Calculated properties

## Sc–O bond cleavage in ScF₂(H₂O)-OSc(OH)₂(H₂O) (a cluster model of Sc₂O₃) by H₂O₂ in aqueous solution with the reagent's O–O bond left intact, 1 M etchant, 3 more waters treated explicitly, bond from the metal to the incoming group forms first
ωB97M-V/SMD//B3LYP-D4 results
remark: this method missed its lab check; the metal has fewer neighbors than in many solids, so may react far more easily than its film; the metal may hold too few waters; ωB97M-V's barriers on metals are below measured ones; forms with a further bridge, which can be much lower, were left out
ΔG‡ component at 25 °C from the electronic energy in vacuum: 78.5 kJ/mol
implicit solvation contribution to the free energy barrier at 25 °C: -34.5 kJ/mol
ZPE part of the Gibbs barrier (25 °C): 0.3 kJ/mol
thermal enthalpy contribution to the Gibbs free energy of activation at 25 °C: -5.3 kJ/mol
activation entropy term −TΔS‡ at 25 °C: 10.7 kJ/mol

## aqueous-phase oxidation of InCl₂(H₂O)-SbH₂ (a model cluster for InSb) with H₂O₂ at the In-Sb bond, reactants plus 3 explicit H2O, etchant conc. 1 M, multistep oxidative route
ωB97M-V/SMD//B3LYP-D4 results
remark: this method missed its lab check; the metal has fewer neighbors than in many solids, so may react far more easily than its film; the metal may hold too few waters; ωB97M-V's barriers on metals are below measured ones
ΔG‡ component at 25 °C from the electronic energy in vacuum: -18.1 kJ/mol
implicit solvation contribution to the free energy barrier at 25 °C: 76.5 kJ/mol
ZPE part of the Gibbs barrier (25 °C): 3.2 kJ/mol
thermal enthalpy contribution to the Gibbs free energy of activation at 25 °C: -2.4 kJ/mol
activation entropy term −TΔS‡ at 25 °C: 60.9 kJ/mol

## oxidation by aqueous H₂O₂ plus NH₃ of the Si-Si back bond of SiF₂-Si on an edge of an H-capped Si10 cluster ((100) model), microsolvated by 3 additional waters, 1 M etchant with its components preassociated, oxidation via a stepwise route
ωB97M-V/SMD//B3LYP-D4 results
remark: this method missed its lab check
ΔG‡ component at 25 °C from the electronic energy in vacuum: 5.6 kJ/mol
implicit solvation contribution to the free energy barrier at 25 °C: -34.1 kJ/mol
ZPE part of the Gibbs barrier (25 °C): -5.3 kJ/mol
thermal enthalpy contribution to the Gibbs free energy of activation at 25 °C: -3.1 kJ/mol
activation entropy term −TΔS‡ at 25 °C: 66.6 kJ/mol

## the aqueous oxidation of the Si-Ge bond of SiH2(GeH3)-GeH3 (a cluster model of SiGe) by HO2⁻, 6 further explicit waters, etchant at 1 mol/L, multistep oxidation
ωB97M-V/SMD//B3LYP-D4 results
remark: this method missed its lab check; ωB97M-V's barriers for Ge and SiGe are far above those from measured etch rates
ΔG‡ component at 25 °C from the electronic energy in vacuum: -85.9 kJ/mol
implicit solvation contribution to the free energy barrier at 25 °C: 88.0 kJ/mol
ZPE part of the Gibbs barrier (25 °C): 4.0 kJ/mol
thermal enthalpy contribution to the Gibbs free energy of activation at 25 °C: 3.3 kJ/mol
activation entropy term −TΔS‡ at 25 °C: 47.3 kJ/mol

## aqueous-phase scission of the silicon–germanium bond in Si(GeH₃)(SiH₃)(OH)-GeH₃ (a molecular model for SiGe) by the OH⁻ ion, 3 extra explicit H2O, [etchant] = 1 M, associative pathway
ωB97M-V/SMD//B3LYP-D4 results
remark: this method missed its lab check; ωB97M-V's barriers for Ge and SiGe are far above those from measured etch rates
ΔG‡ component at 25 °C from the electronic energy in vacuum: 23.7 kJ/mol
implicit solvation contribution to the free energy barrier at 25 °C: 25.1 kJ/mol
ZPE part of the Gibbs barrier (25 °C): 0.2 kJ/mol
thermal enthalpy contribution to the Gibbs free energy of activation at 25 °C: -5.3 kJ/mol
activation entropy term −TΔS‡ at 25 °C: 14.2 kJ/mol

## cleavage of the Si–Cl bond in the Si(SiH₃)₃–Cl cluster model of halogen-etched silicon by OH⁻ in aqueous solution, no additional explicit waters, 1 M etchant, direct pathway without adduct formation
ωB97M-V/SMD//B3LYP-D4 results
remark: this method missed its lab check; rough, as its top isn't a saddle; with so few waters the barrier may be far off
ΔG‡ component at 25 °C from the electronic energy in vacuum: -126.0 kJ/mol
implicit solvation contribution to the free energy barrier at 25 °C: 110.7 kJ/mol
ZPE part of the Gibbs barrier (25 °C): 6.1 kJ/mol
thermal enthalpy contribution to the Gibbs free energy of activation at 25 °C: -0.9 kJ/mol
activation entropy term −TΔS‡ at 25 °C: 30.4 kJ/mol

## Si etch reaction in which OH⁻(aq) accompanied by N(CH₃)₄⁺(aq) cleaves the Si-Si bond of the model cluster SiH(OH)₂-SiH₃, explicit solvation by 3 extra waters, 1 molar etchant in preassociated form, associative channel
ωB97M-V/SMD//B3LYP-D4 results
remark: this method missed its lab check; rough, as its top isn't a saddle
ΔG‡ component at 25 °C from the electronic energy in vacuum: 51.3 kJ/mol
implicit solvation contribution to the free energy barrier at 25 °C: -18.5 kJ/mol
ZPE part of the Gibbs barrier (25 °C): 5.3 kJ/mol
thermal enthalpy contribution to the Gibbs free energy of activation at 25 °C: -7.4 kJ/mol
activation entropy term −TΔS‡ at 25 °C: 17.7 kJ/mol

## hydrolytic Si–N scission by the acid H₃O⁺(aq) in a Si(NH₂)₂(OH)-NHSiH₃ cluster representing silicon nitride, 2 extra explicit H2O, [etchant] = 1 M, associative pathway
ωB97M-V/SMD//B3LYP-D4 results
remark: this method missed its lab check; probably overstates the barrier, as another protonated group would leave first; ωB97M-V's Si-N barriers are far below those from measured etch rates
ΔG‡ component at 25 °C from the electronic energy in vacuum: 79.6 kJ/mol
implicit solvation contribution to the free energy barrier at 25 °C: -12.3 kJ/mol
ZPE part of the Gibbs barrier (25 °C): -13.6 kJ/mol
thermal enthalpy contribution to the Gibbs free energy of activation at 25 °C: -5.4 kJ/mol
activation entropy term −TΔS‡ at 25 °C: 12.2 kJ/mol